reaction Al(CH3)* → Al* + CH3* on Al-terminated Al3Ta(110) precovered with 17.2 Al per nm², A = 1.4 nm² / r²SCAN+rVV10//rev-vdW-DF2 (remark: the same calculation in rev-vdW-DF2 missed its lab check on clean surfaces' barriers; the surface itself rearranges; the saddle has no imaginary mode on a rigid slab) / reverse barrier referenced to the products adsorbed separately 0.00 eV
2H-WS2 (P63/mmc) with Te on 6.25% of the S sites (2.3×10²¹ cm⁻³), bulk layered crystal, periodic array of neutral dopants, at the undoped r2SCAN+rVV10 lattice, no spin-orbit coupling / LAK on r²SCAN+rVV10 geometries (remark: not checked against measurements) / electron–dopant coupling strength (RMS matrix element × cell volume, Δk = 1.14 Å⁻¹, 0.01 eV from the CB edge) 15 eV Å³
AgCl (100) surface, reaction Ag* + Cl* + HBr(g) → Ag vacancy + AgBr(g) + HCl(g) at a top Ag atom (originally bonded to 4 Cl), cell area 1.81 nm² / r²SCAN+rVV10 (remark: this method missed its lab check on which materials etch; the whole slab distorted, so it may not be the real surface) / energy of the overall reaction per atom removed 2.76 eV
bare Mo(110), surface Mo atom (bonded to 10 Mo, and to W and Cl of the adsorbate; level with the adsorbate-free surface's top heavy atom) beside reacted WCl6 (split into Cl2W (on Mo) and 4 × Cl (on Mo)), coverage 0.89 per nm² / RPBE ΔSCF on r²SCAN+rVV10 geometries (remark: its lab check passed, but had no case like this; other products may be lower) / Mo 3d5/2 binding energy (referenced to the Fermi level, calibrated to one measured line) 227.72 eV / ΔEB(Mo 3d5/2) relative to the substrate line -0.17 eV
an O vacancy near the interface of amorphous HfO2 on amorphous Al2O3, 1.9 Å into the amorphous Al2O3 from interface 1 / HISS (remark: one site in one model; a metastable level in HSE06; a lower structure may be missing; the same calculation in HSE06 missed its lab check) / (+2/+1) charge transition level above the a-HfO2 VBM 4.95 eV
gaseous P(SiMe3)Cl2⁻, doublet, anion of: dichloro(trimethylsilyl)phosphine / ωB97X-D3(BJ) / zero-point energy 3.116 eV
single indium atom on free-standing graphene with a C monovacancy under a 2% biaxial tensile strain, at the first-order saddle point of the penetration path / r²SCAN+rVV10 / absolute out-of-plane displacement from the sheet mid-plane 0.06 Å / QTAIM charge of In 1.27 e / Hirshfeld magnetic moment of In 0.06 μB / total spin magnetic moment 1 μB / shortest indium–carbon distance 1.91 Å / E_def of the sheet 2.90 eV
hexagonal lanthanum sesquioxide (space group P-3m1, trigonal), H–Zr defect pair (H_i–Zr_La), charge 0, on the O site with 4 La at 2.37 to 2.45 Å, atom: Zr with 6 O at 2.10 to 2.20 Å, part of the defect / r²SCAN ΔSCF (remark: such values missed their lab check, which had only other elements) / Zr 3d binding energy minus that of zirconium substituting for lanthanum in charge state +1 -0.17 eV / initial-state contribution to the Zr 3d core-level shift relative to substitutional Zr on the La site in charge state +1 -0.25 eV / final-state component of the Zr 3d CLS (vs. Zr_La with q = +1) 0.08 eV
a-InGaZnO (In:Ga:Zn = 2:3:1), Ga atom (bonded to 4 O at 1.85 to 1.95 Å), defect-free, melt-quenched sample 7 / LAK on r²SCAN geometries (remark: such values missed their lab check; a learned potential made the glass) / ⁷¹Ga C_Q -25.8 MHz
reaction Zr(N(CH3)2)4(g) + 3 Al(C2H5)3(g) → ZrAl3(s) + 4 CH3NCH2(g) + 9 C2H4(g) + 13/2 H2(g) / optB88-vdW//rev-vdW-DF2 (remark: this method missed its lab check, putting depositions too far uphill) / ΔE_elec of reaction 12.94 eV / Gibbs reaction energy at 200 °C, all gases at 1 bar each 1.41 eV / Gibbs reaction energy at 300 °C, all gases at 1 bar each -0.60 eV / Gibbs reaction energy at 400 °C, all gases at 1 bar each -2.59 eV
Si (elemental silicon) (space group Fd-3m, cubic), ordered substitutional alloy with N occupying 1/16 of the Si sites, electrically neutral R3m cell of Si15N, tensile test along [111], fully relaxed apart from the imposed strain / DFT-PBEsol (remark: not checked against measurements; the cell distorts with no load, and only one orientation of that was followed; earlier instabilities weren't tested) / ideal tensile strength (ITS, first local maximum in true stress) 16.5 GPa / engineering strain corresponding to the ideal tensile strength 18.7 % / ideal tensile strength change (σ_alloy − σ_host)/σ_host -18.2 %
CH3CHNHCH3* dissociation to CH3CNHCH3* + H* on the CoSi2(110) surface exposing both Co and Si / optB88-vdW//rev-vdW-DF2 (remark: not checked against measurements) / reaction energy with each species adsorbed separately 0.66 eV
interstitial O near the interfaces of the HfO2/SiO2 stack on Si(110), 3.5 Å into the amorphous HfO2 from interface 3, the second interface of SiO2 with HfO2, bonded to 1 Hf + 1 Si at charge 0, bonded to 2 Hf + 1 Si at charge -2, Fermi level at the VBM of Si, against O2 molecules / HISS (remark: one site in one model; the defect moves or rebonds away from this site; not checked against measurements) / ΔHf (q = 0) 0.52 eV
surface reaction CHCCH_ads → CHC_ads + CH_ads over Rh(100) / optB88-vdW//rev-vdW-DF2 (remark: the same calculation in rev-vdW-DF2 missed its lab check) / ETS − EIS, with the adsorbed reactant as initial state 0.95 eV
gaseous YCl3, name: yttrium trichloride / binary-encounter-Bethe (BEB) theory on G0W0 levels//ωB97X-D3(BJ) (remark: not checked against measurements) / electron-impact TICS at 100 eV 13.9 Å² / electron-impact TICS at 200 eV 10.7 Å² / electron-impact TICS at 500 eV 6.09 Å² / electron-impact TICS at 1000 eV 3.65 Å²
tetragonal zirconium(IV) oxide, Ce atom occupying a Zr lattice site (CeZr) / DFT-r2SCAN (remark: this charge state isn't settled) / Q_Bader(Ce), q = +2 2.43 e
gaseous TaCl5(PH3), name: pentachloro(phosphine)tantalum / G0W0@ωB97X-D3(BJ)//ωB97X-D3(BJ) (remark: not checked against measurements) / ionisation energy of occupied level 7, counted from the highest, degenerate levels grouped 14.0 eV / ionisation energy of occupied level 8, counted from the highest, degenerate levels grouped 14.8 eV / ionisation energy of occupied level 9, counted from the highest, degenerate levels grouped 15.5 eV / ionisation energy of occupied level 10, counted from the highest, degenerate levels grouped 22.5 eV / ionisation energy of occupied level 11, counted from the highest, degenerate levels grouped 24.6 eV / ionisation energy of occupied level 12, counted from the highest, degenerate levels grouped 25.4 eV
antiferrodistortive strontium titanium trioxide, Cr atom occupying a Ti lattice site (CrTi), total magnetic moment 2 μB for q = 0 and 3 μB for q = -1 / HISS (remark: depends on the cell's size; may include a distortion of the host itself; such values missed their lab check) / reorganisation energy λ for q = 0, starting at the q = -1 equilibrium geometry 1.16 eV / Huang–Rhys factor in charge state 0, starting from the geometry of charge state -1 25 / effective mode energy in charge state 0, one-dimensional 0/-1 configuration coordinate 40 meV / reorganisation energy λ for q = -1, starting at the q = 0 equilibrium geometry 1.34 eV / Huang–Rhys factor in charge state -1, starting from the geometry of charge state 0 28 / effective mode energy in charge state -1, one-dimensional 0/-1 configuration coordinate 41 meV
Nd-doped tetragonal (P42/nmc) ZrO2 with Nd on 6.25% of cation sites and compensating vacancies on 1.56% of O sites, epitaxially strained to the (001) plane of the polar phase at -2% biaxial strain, in its own lowest-energy orientation, single Zr30Nd2O63 SQS / DFT-r2SCAN (remark: not checked against measurements; 4f levels left out) / computed energy gap (counting any defect levels) 4.40 eV
AlSb (space group F-43m), Cu on Al's site at the Sb core of the 30° Shockley partial, Burgers vector 1/6⟨112⟩, line along ⟨110⟩, glide plane (111), core structure: glide set, with its core atoms paired along the line, one defect per 17.5 Å of line / DFT-r2SCAN / dNN(Cu) at the dislocation core, q = -2 2.57 Å / Löwdin atomic charge of Cu at the dislocation core (defect charge state -2) 0.65 e / separation between the most favourable binding site and the centre of the dislocation core in charge state -2 2.1 Å / excess Voronoi cell volume in the defect-free core at its preferred segregation site (charge state -2) 7.0 %
amorphous InGaZnO4 (cooled at 270 K/ps), O atom (bonded to 2 In and 1 Ga; to 2 In, 1 Ga and 1 Zn without the defect; 2.75 Å from the defect) at interstitial H (charge +1; as a hydroxyl; nearest metals Zn at 2.6 Å, In at 2.6 Å, In at 2.7 Å, Zn at 2.9 Å and Ga at 3.2 Å) / DFT-r2SCAN (remark: such values missed their lab check; a learned potential made the glass; includes a lasting rearrangement of the glass) / oxygen-17 quadrupolar coupling C_Q 4.98 MHz / quadrupolar asymmetry 0.28
perfect crystal of hcp Ru, pulled perpendicular to (30-31) at 0 K, transverse strains and shear held at zero, in the smallest cell, which rules out slip / DFT-r2SCAN / mean lateral stress σ_lat at the normal-stress peak, tension positive 22.3 GPa
tetragonal BaTiO3 (space group P4mm), interstitial Au / r²SCAN with HSE06 band edges (remark: the perfect host is probably unstable at 0 K; a further charge may be stable; a lower state may be missing) / highest thermodynamically stable charge state 3 e / minimum stable charge q_min 1 e
h-boron nitride, Mg–C defect pair (MgB–CB), at the measured lattice, charge +1, C1 symmetry, local vibrational mode: the only one, mainly a stretch of N-C / RPBE (remark: may lie within the host's longitudinal optical band) / harmonic vibrational wavenumber 1569 cm^-1
hydrogen-terminated germanium (111) with one Ge-H bond per top-layer atom, etch step (*Ge)GeBr3 + HCl(g) → *GeH + GeBr3Cl(g) (HCl breaking the last Ge-Ge back bond), in-plane cell area of 1.25 nm² / rev-vdW-DF2//r²SCAN+rVV10 (remark: r2SCAN+rVV10 missed its lab check on barriers; a barrierless path may exist) / forward barrier from the adsorbed state 2.13 eV / transition-state energy relative to the separated reactants 1.88 eV / reverse barrier from the adsorbed products 1.70 eV / ΔE_overall (maximum of later-state minus earlier-state energy, incl. desorption) 2.13 eV
sphalerite-type cadmium(II) telluride, Ge atom occupying a Cd lattice site (GeCd), charge +2, atom: Te with 1 Ge at 2.66 Å and 3 Cd at 2.98 Å, 2.7 Å from the defect / r²SCAN ΔSCF (remark: such values missed their lab check, which had only other elements; less sure, as charge may have moved towards the hole) / change in tellurium 3d binding energy from its perfect-crystal value 1.07 eV / final-state term of the Te 3d CLS (referenced to the defect-free bulk) -0.15 eV
O diffusion along the coincidence interface of Ir(111) with TiN(001), lattices matched 16:11 by surface cells, in-plane rotation 4.3°, TiN lattice strained to fit by 3.6% and 0.3% / DFT-r2SCAN (remark: this method missed its lab check; an idealized interface) / energy difference between substitutional O and the most stable state of O there 0.00 eV / relative energy of interstitial O, referenced to the most stable O state there 0.27 eV
bare monoclinic HfO2(001), N atom (bonded to 3 Si) of intact adsorbed trisilylamine, coverage 0.95 per nm² / PBEsol ΔSCF on r²SCAN+rVV10 geometries (remark: not checked against measurements; the surface is metastable, as it has a lower form; at best metastable, as a reacted form is lower; a bond of the surface opens) / EB(N 1s) − EB(N 1s of N bonded to 3 Si in gas-phase SiH3(NSi2H6)) -0.57 eV
low-cristobalite SiO2(101) carrying 4.9 single (Q³) SiOH groups per 100 Å², reaction O-AlBr2* + H2O → O-AlBr(OH)* + HBr (co-reactant's ligand exchange; following O-H* + AlBr3 → O-AlBr2* + HBr; the grafted Al is bonded to one O and one OH of the surface), simulation cell of area 1.63 nm² / HSE06-D3(BJ)//r²SCAN+rVV10 with a CCSD(T) cluster correction (remark: not checked against measurements; includes a rearrangement of the surface) / reactant adsorption energy (negative if bound) -1.02 eV
free-standing (111) slab of polar orthorhombic (Pca21) Hf0.5Zr0.5O2 with 10 cation layers, polarization along the c axis, alternating Hf/Zr layers, per 45 Å² surface cell: 4 adsorbed H2O per side, 1 H⁺ moved from the positive to the negative side / r²SCAN+rVV10 (remark: not checked against measurements) / mean distance from OH to its 2 neighboring cations at the surface with positive polarization charge 2.25 Å / average net Bader charge of 2-fold cation-coordinated OH at the positive polar surface -0.70 e / mean distance from OH to its 3 neighboring cations at the surface with positive polarization charge 2.29 Å / average net Bader charge of 3-fold cation-coordinated OH at the positive polar surface -0.69 e / average M–H2O bond length for H2O attached to 1 metal center at the P+ surface 2.38 Å / mean Bader charge on H2O bonded to 1 cation at the positive polar face 0.00 e
β-Ga2O3 (space group C2/m), C on O's site next to Ti on Ga's site, charge +1, on the O site with 3 Ga at 1.84 to 1.94 Å and the Ga site with 6 O at 1.94 to 2.07 Å, atom: C with 1 O at 1.56 Å, 2 Ga at 1.96 to 1.97 Å and 1 Ti at 2.04 Å, part of the defect / DFT-r2SCAN / net Bader charge on C in the ground state -0.74 e
α-diarsenic triselenide, I atom occupying a Se lattice site (ISe), 4e Wyckoff site, 2 As neighbours, mean distance 2.43 Å / DFT-HSE06 (remark: a charge may not be stable; this method missed its lab check on levels) / zero-phonon energy for hole capture at a centre of charge 0 1.16 eV / Franck-Condon shift dFC for capture of a hole by a center of charge 0 0.46 eV / average phonon energy ⟨ħω⟩ for hole trapping at a defect of charge 0 11 meV / lower-bound estimate of the Huang–Rhys parameter S for hole trapping in charge state 0 40.8 / ΔEb (classical, nonradiative hole capture, q = 0) 0.27 eV / vertical emission energy for radiative hole capture by the 0 state 0.71 eV